First-principles data

formula & space group & case & functional & remark & binding energy of interstitial P to the vacancy (positive if they attract, without zero-point energy) [eV] & binding energy of interstitial P to the vacancy (positive if they attract, with zero-point energy) [eV] \\
\hline
IrO2 & P4_2/mnm & P at a vacancy trap on the Ir sublattice, P coordinated by 6 O & r2SCAN & not checked against measurements & 7.50 & 7.54 \\